DFT results

We ran r2SCAN on a neutral Sb vacancy (site 1 of 7) in In2Ga6AsSb7 [Cm] (48-atom cell) and found that its computed gap between filled and empty levels is 0.000 eV. We ran HSE06 on a hydrogen-on-oxygen substitution (H_O) (site 1 of 3) in Ba₃Ga₃Si₂NbO₁₄ [No. 150] (x_H = 7.14%) and found that its computed gap between filled and empty levels is 0.079 eV, its net spin moment of the cell is 1 μB and its largest spin moment on one atom is 0.735 μB. When Ga substituting for Mn in KMnF3 [I4/mcm] (1 in 8) is calculated with HSE06, the computed gap between filled and empty levels is 1.514 eV, the net spin moment of the cell is 4 μB and the largest spin moment on one atom is 4.428 μB. We ran HSE06 on a lead-on-indium substitution (Pb_In) (site 2 of 4) in HgIn₄As₄Se [No. 160] (x_Pb = 25%) and found that its computed gap between filled and empty levels is 0.000 eV. We ran TM on a germanium-on-phosphorus substitution (Ge_P) (site 4 of 6) in AlB₂P₃ [No. 156] (substituted fraction x = 1/18) and found that its computed gap between filled and empty levels is 0.000 eV. We ran HSE06 on As substituting for Te in Hg4S2SeTe [I-42m] (1 in 4) and found that its computed gap between filled and empty levels is 0.000 eV. When a neutral Se vacancy in Re2SeTe3 [P-1] (36-atom cell) is calculated with HLE16, the computed gap between filled and empty levels is 0.144 eV. We ran PBEsol on In₃Ga₃PSb₅ [No. 6] and found that its computed gap between filled and empty levels is 0.000 eV. When an iodine-on-selenium substitution (I_Se) (site 1 of 3) in ordered Cd₀.₈₇₅Zn₀.₁₂₅S₀.₆₂₅Se₀.₃₇₅ [No. 156] (substituted fraction x = 1/9) is calculated with r2SCAN, the computed gap between filled and empty levels is 0.000 eV. When an arsenic-on-phosphorus substitution (As_P) (site 1 of 2) in SrV₂P₄O₁₄ [No. 2] (substituted fraction x = 1/8) is calculated with HISS, the computed gap between filled and empty levels is 4.669 eV, the net spin moment of the cell is 8 μB and the largest spin moment on one atom is 1.649 μB. We ran LDA on Br substituting for O (site 1 of 3) in YCrO4F [C2/m] (1 in 16) and found that its computed gap between filled and empty levels is 0.305 eV. When a phosphorus-on-tellurium substitution (P_Te) (site 1 of 2) in CsRbAg₂ZrTe₄ [No. 3] (substituted fraction x = 1/16) is calculated with SCAN0, the computed gap between filled and empty levels is 1.646 eV, the net spin moment of the cell is 1 μB and the largest spin moment on one atom is 0.278 μB. When the neutral gallium vacancy (V_Ga) (site 3 of 4) in ordered In₀.₂Ga₀.₈As₀.₈Sb₀.₂ [No. 8] (30 atoms/cell) is calculated with LDA, the computed gap between filled and empty levels is 0.000 eV. When Br substituting for Te (site 2 of 5) in Hg5ZnSeTe5 [P1] (1 in 15) is calculated with PBEsol, the computed gap between filled and empty levels is 0.000 eV. We ran LDA on Ta3Nb2VAs3P3 [C2] and found that its computed gap between filled and empty levels is 0.000 eV. We ran PBE0 on a hafnium-on-aluminum substitution (Hf_Al) in inverse Heusler Mn₂CoAl (substituted fraction x = 1/8) (remark: doubtful: the moment doesn't fit the electron count, so bands are partly filled on this k-mesh) and found that its computed gap between filled and empty levels is 0.000 eV, its net spin moment of the cell is 16.5 μB and its largest spin moment on one atom is 3.775 μB. When an antimony-on-selenium substitution (Sb_Se) (site 2 of 4) in Mo₂CrS₂Se₄ [No. 156] (substituted fraction x = 1/16) is calculated with HSE06 (remark: doubtful: the moment doesn't fit the electron count, so bands are partly filled on this k-mesh), the computed gap between filled and empty levels is 0.000 eV, the net spin moment of the cell is 8.5 μB and the largest spin moment on one atom is 2.721 μB. When Fe substituting for Si (site 2 of 2) in 4H-SiC [P63mc] (1 in 16) is calculated with GFN1-xTB (tight binding), the computed gap between filled and empty levels is 0.450 eV. We ran rev-vdW-DF2 on the neutral tungsten vacancy (V_W) (site 2 of 4) in ordered WS₀.₂₅Te₁.₇₅ [No. 8] (24 atoms/cell) and found that its computed gap between filled and empty levels is 0.000 eV. We ran HSE12s on neutral hydrogen at an interstitial site (Hᵢ) in SrCa₂PbTe₄ [No. 10] (32 atoms/cell) and found that its computed gap between filled and empty levels is 0.975 eV, its net spin moment of the cell is 1 μB and its largest spin moment on one atom is 0.260 μB. When a tin-on-gallium substitution (Sn_Ga) in AgGaP₂Se₆ [No. 163] (substituted fraction x = 1/4) is calculated with rev-vdW-DF2, the computed gap between filled and empty levels is 0.000 eV. We ran r2SCAN on Sn substituting for V in CaV2O6 [C2/c] (1 in 8) and found that its computed gap between filled and empty levels is 1.119 eV. We ran HSE06 on Ge substituting for Sb (8-fold site) in BaCaZnSb2 [Cmc21] (1 in 12) (remark: doubtful: the run may have ended in a false, metastable or unconverged electronic or spin state) and found that its computed gap between filled and empty levels is 0.000 eV. We ran HSE06 on a bismuth-on-molybdenum substitution (Bi_Mo) (site 4 of 4) in ordered MoS₁.₅Te₀.₅ [No. 25] (substituted fraction x = 1/8) and found that its computed gap between filled and empty levels is 0.000 eV. When K₂GeCl₆ [No. 87] is calculated with r2SCANh, the computed gap between filled and empty levels is 3.194 eV. When an arsenic-on-silver substitution (As_Ag) in AgNCO [No. 11] (substituted fraction x = 1/8) is calculated with HSE06, the computed gap between filled and empty levels is 1.520 eV, the net spin moment of the cell is 2 μB and the largest spin moment on one atom is 0.645 μB. We ran r2SCAN on Li substituting for Si in ε-FeSi [P213] (1 in 16) (remark: doubtful: the moment doesn't fit the electron count, so bands are partly filled on this k-mesh) and found that its computed gap between filled and empty levels is 0.000 eV. We ran HSE06 on the neutral antimony vacancy (V_Sb) (site 4 of 5) in In₃Ga₄As₂Sb₅ [No. 1] (28 atoms/cell) and found that its computed gap between filled and empty levels is 0.000 eV. When a beryllium-on-aluminum substitution (Be_Al) in Ga₃AlBAs₅ [No. 44] (substituted fraction x = 1/5) is calculated with HSE06, the computed gap between filled and empty levels is 0.000 eV. We ran PBEsol on a tin-on-bismuth substitution (Sn_Bi) in Sr₂ZnPBi [No. 2] (substituted fraction x = 1/6) and found that its computed gap between filled and empty levels is 0.000 eV. When a neutral Br-on-S antisite in Cs2NbSBr5 [I4mm] (36-atom cell) is calculated with SCAN0, the computed gap between filled and empty levels is 2.537 eV, the net spin moment of the cell is 1 μB and the largest spin moment on one atom is 0.793 μB. When Ge substituting for Al in AgZn2AlO4 [I-42m] (1 in 4) is calculated with LDA+U, the computed gap between filled and empty levels is 0.000 eV.